Simulation summary

ruthenium metal (P6_3/mmc), atomic nitrogen adsorbed on the (0001) surface, unreconstructed, with the A step (close-packed, with a square microfacet), on the vicinal (01-19) surface with terraces 10.5 Å wide on average, between A and B steps in turn, one N per 8.1 Å of step, with N at the step, in an hcp hollow, bonded to 1 Ru of the terrace and 2 Ru of the step's foot by PBEsol → height above the unrelaxed step edge -1.05 Å, offset from the unrelaxed step edge towards the lower terrace 2.38 Å, shortest N-Ru distance 1.92 Å
gas-phase reaction Ta(NtBu)(OiPr)3 → Ta(NtBu)(OH)(OiPr)2 + propene by transition-state theory on r²SCAN-D4//PBE0-D3(BJ) (remark: not checked against measurements) → log10 of the high-pressure rate constant in s⁻¹ (200 °C) -11.5, log10 of the high-pressure rate constant in s⁻¹ (300 °C) -7.0, log10 of the high-pressure rate constant in s⁻¹ (400 °C) -3.8
amorphous In-Ga-Zn oxide (In:Ga:Zn = 2:1:2), Zn atom (neighbours O at 1.97, 2.00, 2.06 and 2.16 Å; H at 1.66 Å; nearest metal Zn at 2.63 Å; 1.66 Å from the defect) at interstitial H (charge 0; as H on metal; nearest metals Zn at 1.7 Å, Ga at 3.0 Å, Zn at 3.4 Å, In at 3.4 Å and In at 3.5 Å) by HSE06 on r²SCAN geometries (remark: a learned potential made the glass; the structure isn't a minimum in HSE06; this form is never the stable one in HSE06) → net s spin on the atom (in its PAW sphere) 0.003 electrons, net p spin on the atom (in its PAW sphere) 0.028 electrons, net d spin on the atom (in its PAW sphere) 0.077 electrons
reaction HCl* → Cl* + H* on Si-terminated CoSi2(111) precovered with 8.1 Cl per nm², supercell area of 1.12 nm² by r²SCAN+rVV10//rev-vdW-DF2 (remark: not checked against measurements; the surface itself rearranges) → reaction energy (each species adsorbed separately) 0.40 eV
aqueous cleavage of the Sn-O bond of Sn(OH)3-OZn(OH)(H2O)2 (a cluster model of an oxide of In, Ga, Zn or Sn, such as IGZO or ITO) by water, hydrolysis in pure water, 3 additional explicit water molecules by r²SCAN-D4/SMD//B3LYP-D4 (remark: this method missed its lab check; includes the metal's uptake of water; the metal may hold too few waters; forms with a further bridge, which can be much lower, were left out) → Gibbs energy of the reactant complex relative to the separated reactants (25 °C) -114.2 kJ/mol, Gibbs energy of the transition state relative to the separated reactants (Sn-O breaks, 25 °C) -60.6 kJ/mol, Gibbs energy of the product complex relative to the separated reactants (25 °C) -69.0 kJ/mol
loss of one I atom from adsorbed SiICH3 to the Mo(110) surface, leaving SiCH3* and I* by harmonic transition-state theory on r²SCAN+rVV10//rev-vdW-DF2 (remark: the same calculation in rev-vdW-DF2 missed its lab check on barriers; no saddle, as the path falls straight to the products; a reactant or product has no intact minimum) → log10 of the backward rate constant in s⁻¹ (300 °C, per site at unit coverages) -0.9
transition state in the aqueous cleavage of the Si-C bond of Si(OH)3-CH2SiH3 (a cluster model of SiC or SiCO) by water, no further explicit waters, etchant at 1 mol/L, direct path with no adduct; at this point: Si-O forms, Si-C breaks and H transfer by ωB97M-V/SMD//B3LYP-D4 → Si-C Wiberg bond order (bond to the leaving group) 0.41, intrinsic atomic orbital charge on the central Si 1.89 e, intrinsic atomic orbital charge on the leaving C -1.10 e, Si-O Wiberg bond order (forming bond) 0.40
substitutional N on the O site in amorphous In-Ga-O (In:Ga = 1:5), on a host O site, original nearest neighbours Ga (1.83 Å), Ga (1.85 Å) and In (2.13 Å) by HSE06 (remark: a learned potential made the glass; not checked against measurements, and a related check on crystals missed; one site in one model) → reaction energy of filling the O vacancy (negative if favourable) (from ½N2, charge 0 when empty and -1 when filled, Fermi level at the conduction band minimum) -0.56 eV, reaction energy of filling the O vacancy (negative if favourable) (from ½N2, charge +2 when empty and -1 when filled, Fermi level at the conduction band minimum) -2.74 eV
hydrogen-free silicon oxycarbide glass with 9 atomic percent carbon (simulated as Si42C10O64), reaction Si-C + HF → Si-F + H-C of one molecule with one Si-C bond, for a single site chosen for its low-energy transition state, bond length 2.05 Å, the Si under attack bound to 2 O and 2 C and the departing C to 4 Si, Si–C–Si angles to the bond 100°, 101° and 113° by PBE0-D3(BJ) on r²SCAN+rVV10 geometries (remark: barely checked against measurements; the glass is a bond-switching model; probably about 0.2 eV too low, to judge by coupled cluster on molecules) → transition-state energy (relative to the free gas and the empty glass) 1.03 eV, activation barrier (from the molecule's lowest state beside the bond) 1.38 eV
initially unpassivated aluminum (110) surface with oxygen adsorbed to an areal density of 26.7 atoms/nm², 0.90 nm² supercell by r²SCAN+rVV10 (remark: a rebuilt layer, which a real surface needn't reach) → mean Bader charge before the modification (surface Al bonded to 3 O of the added atoms) 0.00 e, mean length of the intact back bonds to Al before the modification (surface Al bonded to 3 O of the added atoms) 2.819 Å, mean length of the intact back bonds to Al after the modification (surface Al bonded to 3 O of the added atoms) 2.893 Å
breaking of the germanium-germanium bond in Ge(GeH3)(OH)2-GeH3 (a molecular model of germanium) by the HF2⁻ ion in water, plus 3 explicit H2O, etchant conc. 1 M, proceeding associatively by r²SCAN-D4/SMD//B3LYP-D4 (remark: this method missed its lab check) → Gibbs energy of the reactant complex relative to the separated reactants (25 °C) 12.1 kJ/mol, Gibbs energy of the first transition state relative to the separated reactants (Ge-F forms, 25 °C) 44.5 kJ/mol, Gibbs energy of the intermediate relative to the separated reactants (adduct, 25 °C) 37.0 kJ/mol, Gibbs energy of the second transition state relative to the separated reactants (Ge-Ge breaks and H transfer, 25 °C) 125.0 kJ/mol, Gibbs energy of the product complex relative to the separated reactants (25 °C) -5.2 kJ/mol
SiH3F* → SiH3* + F* on the Si-terminated tetragonal MoSi2(112) surface by r²SCAN+rVV10//rev-vdW-DF2 (remark: not checked against measurements) → reaction energy (each species adsorbed separately) -1.27 eV
silicon, (B_Si + Au_Si) complex, charge 0, Cs but nearly C3v symmetry, local vibrational mode: the 2nd highest of 2 by r2SCAN (remark: the ground state's spin is unsure; a nearby empty level may soften the modes too much; another spin is lower in r2SCAN) → isotope shift of the harmonic wavenumber (¹⁰B in place of ¹¹B at the defect's B) 22.6 cm-1, isotope shift of the harmonic wavenumber (³⁰Si in place of ²⁸Si at a Si 2.06 Å from the defect's B) -2.6 cm-1
gas-phase dissociative ionization e⁻ + IrCp(cod) → Ir(cod)⁺ + Cp + 2 e⁻, cod: 1,5-cyclooctadiene by ωB97M-V//ωB97X-D3(BJ) (remark: not checked against measurements) → thermochemical threshold energy at 0 K 10.90 eV
the gas-phase reaction SiH3(nPr) → SiH3 + nPr by PBE0-D3(BJ) → Si-C distance to the leaving ligand in the reactant 1.875 Å, total Wiberg-Mayer bond order to the leaving ligand 0.93, relaxed force constant of the bond that breaks 281 N/m, Bader charge on the leaving ligand in the reactant -0.67 e, electronic dissociation energy to unrelaxed fragments 395 kJ/mol
hexagonal wurtzite ZnO, (0001) growth plane, +2% biaxial strain by LDA (remark: not checked against measurements) → static permittivity perpendicular to c (at fixed strain) 9.77, static permittivity along c (at fixed strain) 10.59
oxygen vacancy in amorphous Ga–Zn–O (Ga:Zn = 1:5), site average by HSE06 + transition-state theory with r²SCAN prefactors (remark: a learned potential made the glass; not checked against measurements) → log10 of the lowest-barrier hop's rate per second (charge +2, the vacancy moves, at 100 °C) 2.4, log10 of the lowest-barrier hop's rate per second (charge +2, the vacancy moves, at 250 °C) 5.5, log10 of the lowest-barrier hop's rate per second (charge +2, the vacancy moves, at 400 °C) 7.2
an isolated pair of neutral Ru and Pb atoms, lowest electronic state found, relative to the separate atoms by scalar-relativistic CCSD(T) (remark: not checked against measurements) → interaction energy (0.5 Å apart) 4074.9 eV, interaction energy (0.6 Å apart) 2262.6 eV, interaction energy (0.7 Å apart) 1311.2 eV, interaction energy (0.8 Å apart) 774.6 eV, interaction energy (0.9 Å apart) 473.7 eV, interaction energy (1 Å apart) 300.7 eV
low-cristobalite SiO2 (101) facet terminated by single silanols at 4.9/nm², surface O atom (bonded to Si, and to Mo of the adsorbate; 0.5 Å below the adsorbate-free surface's top heavy atom) beside the adsorbed product of the step O-Mo(NtBu)2(NMe2)* + NH3 → O-Mo(NtBu)2(NH2)* + HNMe2 (earlier: Mo(NtBu)2(NMe2)2 binds at O-H and loses NMe2 as HNMe2), θ = 0.61 nm⁻² by r²SCAN+rVV10 (remark: the product may have lower forms) → bond length O-Si 1.60 Å, bond length O-Mo (to the adsorbate) 1.92 Å
vacant O site near the boundary between non-crystalline SiO2 and non-crystalline InGaZnO4, 6.4 Å into the amorphous InGaZnO4 from interface 1, total charge +1, reaction: H in the O vacancy → the vacancy + H on a nearby anion by HSE06 (remark: one path at one site in one model; not checked against measurements) → forward barrier 1.13 eV, reverse barrier 1.05 eV, reaction energy (final less initial state) 0.09 eV
amorphous InGaZnO4 quenched at 270 K/ps, O atom (bonded to 3 In and 1 Ga; 3.85 Å from the defect) at an O vacancy holding two H (charge +2; as one H on metal and a hydroxyl; the missing O was bonded to 1 In, 1 Ga and 2 Zn; nearest metals Ga at 1.8 Å, In at 2.1 Å, Zn at 2.4 Å, Zn at 2.5 Å and In at 3.5 Å) by HSE06 on r²SCAN geometries (remark: such values missed their lab check; a learned potential made the glass) → quadrupole coupling C_Q of ¹⁷O -2.51 MHz
bare a-HfO2 slab, etch step *OH + *OH → *O + H2O(g) (H2O forming from OH and a neighbouring OH; once the site has reacted with 2 HF), 1.19 nm² supercell by rev-vdW-DF2//r²SCAN+rVV10 (remark: not checked against measurements; a better way to the gas may need less; one patch of a glass that a learned potential made) → desorption energy of the gaseous product 0.98 eV
hexagonal tantalum disilicide, no grain boundaries, completely diffuse surface scattering, orientation average by r²SCAN + a Boltzmann size-effect model (remark: not checked against measurements; its bulk resistivity comes from a calculation that missed its lab check) → thin-film resistivity at 295 K (5 nm thick) 53.2 μΩ cm, thin-film resistivity at 295 K (10 nm thick) 42.6 μΩ cm, thin-film resistivity at 295 K (20 nm thick) 37.0 μΩ cm, thin-film resistivity at 295 K (50 nm thick) 33.7 μΩ cm
the aqueous cleavage of the Si-N bond of Si(NHSiH3)2F-NHSiH3 (a cluster model of silicon nitride) by NH3, 3 further explicit waters, etchant at 1 mol/L, associative path by ωB97M-V/SMD//B3LYP-D4 (remark: this method missed its lab check) → electronic energy of the third intermediate relative to the separated reactants (adduct) -30.9 kJ/mol, electronic energy of the fourth transition state relative to the separated reactants (Si-N breaks) -16.4 kJ/mol, electronic energy of the product complex relative to the separated reactants -75.0 kJ/mol
reaction Ni(CH3N(CH3)CH2C(CH3)O)(dmap)* → Ni(dmap)* + CH3N(CH3)CH2C(CH3)O* on Si-terminated NiSi2(111), dmap: 1-dimethylamino-2-propoxide by harmonic transition-state theory on r²SCAN+rVV10//rev-vdW-DF2 (remark: the same calculation in rev-vdW-DF2 missed its lab check on barriers) → log10 of the forward rate constant in s⁻¹ (200 °C) 8.2, log10 of the forward rate constant in s⁻¹ (300 °C) 9.0, log10 of the forward rate constant in s⁻¹ (400 °C) 9.6, log10 of the backward rate constant in s⁻¹ (300 °C, per site at unit coverages) -2.1
gaseous RuCl2(NH2)⁺, triplet, cation of: amidodichlororuthenium by ωB97M-V//ωB97X-D3(BJ) → electronic energy of the quintet relative to the triplet 0.37 eV
Si2H6 adsorbed on hydroxylated bixbyite Y2O3(111) with 3.1 × 10¹⁴ bridging OH per cm², associative (non-dissociative) adsorption at 0.52 nm⁻² by r²SCAN+rVV10 (remark: some Bader basins are ill defined) → net Bader charge on the adsorbate -0.01 e
Sc substituting for Al paired with O substituting for N at the 180° domain wall on (11-20) in wurtzite AlN, inversion domain boundary of armchair type, boundary area per complex 107 Å², charge state +1, constituents at (0.333, 0.667, 0) and (0.333, 0.667, -0.5) in the nonpolar reference structure by HSE06 on r²SCAN+rVV10 geometries (remark: not checked against measurements; uncorrected for its images' field, which can attract the wall) → binding energy to the wall (positive if they attract) 0.084 eV, size of its energy difference between the two domains 0.292 eV
monoclinic HfO2(010) between Mo(110) electrodes, model's 6 Mo atoms bonded to ten Mo and one O in the electrode in a stack by PBEsol on r²SCAN geometries (remark: atoms' shifts narrowly missed their lab check; one small model of the interface) → mean initial-state Mo 3d binding-energy shift (relative to the mean line inside the electrode) 0.17 eV, lowest initial-state Mo 3d binding-energy shift (relative to the mean line inside the electrode) 0.04 eV, highest initial-state Mo 3d binding-energy shift (relative to the mean line inside the electrode) 0.31 eV
clean TiN(100) surface, full inhibitor layer of (dimethylamino)trimethylsilane (bound by SiMe3(NMe2) → SiC5H14N* + ½ H2), surface cell area 1.78 nm², 2.2 molecules nm⁻² by r²SCAN+rVV10 (remark: its electronic state is in doubt; this layer may not form) → diameter of the widest opening once the most weakly held molecule is removed 5.3 Å, fraction of the surface covered by the molecules' van der Waals spheres 0.92, diameter of the widest opening 1.5 Å, mean height of the molecules' top atoms above the surface 5.5 Å
SiHMe3 adsorbed on bare NiSi(010), in the setting Pnma, whose b is the shortest axis, associative (non-dissociative) adsorption at 0.89 nm⁻² by r²SCAN+rVV10 (remark: not checked against measurements; the thin slab distorts; the surface is metastable, as it has a lower form) → adsorption energy (negative if bound) -0.89 eV
SiO2 on Si(110) (model 2), Si dangling bond (backed by three Si, a centre of the Pb family) near the interface, 1.2 Å into the Si from interface 1 by r2SCAN (remark: one site in one model; the same calculation in HSE06 failed its lab check) → transition level above valence band of Si (0/-1) 0.75 eV